Calculated properties

* In4C2SSe (I-4): PET-OMat-S+D3(BJ) (machine-learned potential) frequency of the lowest Γ-point optical mode (negative values denote imaginary frequencies) 62.44 cm⁻¹
* NaLi2LaBi2 (P-3m1): optB88-vdW frequency of the lowest Γ-point optical mode (negative values denote imaginary frequencies) 65.01 cm⁻¹